| Crystal | Space group | Case | Functional | Remark | Result |
|---|---|---|---|---|---|
| Fe2O4Si (11-20) surface | R-3 | on: cation | r2SCAN+U | with the H2O split | cation-site H2O adsorption energy -1.35 eV; adsorption energy difference (H2O minus NH3) at a metal or metalloid cation site 0.01 eV |
| BO3Rh (10-14) surface | R-3c | on: cation | r²SCAN | - | cation-site H2O adsorption energy -1.74 eV; cation-site NH3 adsorption energy -2.36 eV; adsorption energy difference (H2O minus NH3) at a metal or metalloid cation site 0.62 eV |
| InRhO3 | Pnma | (121) surface, on: cation | r²SCAN | with the H2O split | cation-site H2O adsorption energy -2.25 eV; adsorption energy difference (CO minus H2O) at a metal or metalloid cation site 0.10 eV |
| beta-MnO2 (110) surface | P42/mnm | on: cation | r2SCAN+U | - | cation-site H2O adsorption energy -1.55 eV; cation-site NH3 adsorption energy -1.82 eV; adsorption energy difference (H2O minus NH3) at a metal or metalloid cation site 0.27 eV |
| Cr2Mo3O12 (01-12) surface | R-3 | on: cation | r2SCAN+U | - | cation-site H2O adsorption energy -1.49 eV; cation-site NH3 adsorption energy -1.84 eV; adsorption energy difference (H2O minus NH3) at a metal or metalloid cation site 0.35 eV |
| zircon-type CaCrO4 (100) surface | - | on: cation | r2SCAN+U | - | cation-site H2O adsorption energy -0.68 eV; cation-site NH3 adsorption energy -0.75 eV; adsorption energy difference (H2O minus NH3) at a metal or metalloid cation site 0.07 eV |
| calcite-type BGaO3 (10-14) surface | R-3c | on: cation | r²SCAN | - | cation-site H2O adsorption energy -1.25 eV; cation-site NH3 adsorption energy -1.51 eV; adsorption energy difference (H2O minus NH3) at a metal or metalloid cation site 0.26 eV |
| ordered Hf0.875Zr0.125O2 (11-3) surface | P-1 | - | r²SCAN | with the H2O split | cation-site H2O adsorption energy -1.47 eV; adsorption energy difference (H2O minus NH3) at a metal or metalloid cation site -0.19 eV |
| AuO6SbW (13-1) surface | C2/c | - | r2SCAN+U | - | cation-site H2O adsorption energy -1.66 eV; cation-site NH3 adsorption energy -1.58 eV; adsorption energy difference (H2O minus NH3) at a metal or metalloid cation site -0.08 eV |
| anatase O2Ti (101) surface | I41/amd | on: cation | r2SCAN+U | - | cation-site H2O adsorption energy -0.88 eV; cation-site NH3 adsorption energy -1.05 eV; adsorption energy difference (H2O minus NH3) at a metal or metalloid cation site 0.17 eV |
| Nb2O3 (10-11) surface | R-3 | on: cation | r²SCAN | with the H2O split | cation-site H2O adsorption energy -1.69 eV; adsorption energy difference (CO minus H2O) at a metal or metalloid cation site 0.75 eV |
| Mn5O8 (100) surface | C2/m | on: cation | r2SCAN+U | - | cation-site H2O adsorption energy -0.95 eV; cation-site NH3 adsorption energy -1.01 eV; adsorption energy difference (H2O minus NH3) at a metal or metalloid cation site 0.06 eV |
| spinel Co2MgO4 (100) surface | - | on: cation, u: Co 0.5 | r2SCAN+U with 0.5 eV on Co | - | cation-site H2O adsorption energy -1.47 eV; cation-site NH3 adsorption energy -1.65 eV; adsorption energy difference (H2O minus NH3) at a metal or metalloid cation site 0.18 eV |
| Lu2Mn3O7 (100) surface | Pnnm | on: cation | r²SCAN | with the H2O split | cation-site H2O adsorption energy -1.20 eV; adsorption energy difference (H2O minus NH3) at a metal or metalloid cation site -0.10 eV |
| CuO2V (001) surface | C2/m | on: cation | r2SCAN+U | with the H2O split | cation-site H2O adsorption energy -1.34 eV; adsorption energy difference (CO minus H2O) at a metal or metalloid cation site -0.36 eV |
| CaCoO6Zr2 (0001) surface | R-3 | on: cation | r²SCAN | - | cation-site H2O adsorption energy -0.86 eV; cation-site NH3 adsorption energy -1.18 eV; adsorption energy difference (H2O minus NH3) at a metal or metalloid cation site 0.32 eV |
| CrO9V3 (10-10) surface | P63/mmc | on: cation | r²SCAN | - | cation-site H2O adsorption energy -1.61 eV; cation-site NH3 adsorption energy -1.89 eV; adsorption energy difference (H2O minus NH3) at a metal or metalloid cation site 0.29 eV |
| O3PbTc (01-18) surface | R-3c | on: cation | r²SCAN | with the H2O split | cation-site H2O adsorption energy -0.37 eV |
| BaV2TeO8 | P21/c | (10-2) surface | r²SCAN | - | cation-site H2O adsorption energy -0.81 eV; cation-site NH3 adsorption energy -0.71 eV; adsorption energy difference (H2O minus NH3) at a metal or metalloid cation site -0.10 eV |
| HgMn6O13 | P-1 | (001) surface, on: cation | r2SCAN+U | - | cation-site H2O adsorption energy -1.02 eV; cation-site NH3 adsorption energy -1.65 eV; adsorption energy difference (H2O minus NH3) at a metal or metalloid cation site 0.63 eV |
| Cu2NiO4Ti (001) surface | P2/c | on: cation | r2SCAN+U | - | cation-site H2O adsorption energy -0.89 eV; cation-site NH3 adsorption energy -0.99 eV; adsorption energy difference (H2O minus NH3) at a metal or metalloid cation site 0.10 eV |
| GaO4V (100) surface | I-4 | on: cation | r2SCAN+U | with the H2O split | cation-site H2O adsorption energy -1.34 eV; adsorption energy difference (H2O minus NH3) at a metal or metalloid cation site 0.52 eV |
| monoclinic O3W (001) surface | P21/c | on: cation | r²SCAN | - | cation-site H2O adsorption energy -0.99 eV; cation-site NH3 adsorption energy -1.29 eV; adsorption energy difference (H2O minus NH3) at a metal or metalloid cation site 0.30 eV |
| HfNb2O7 (100) surface | Pa-3 | on: cation | r²SCAN | - | cation-site H2O adsorption energy -1.36 eV; cation-site NH3 adsorption energy -1.40 eV; adsorption energy difference (H2O minus NH3) at a metal or metalloid cation site 0.03 eV |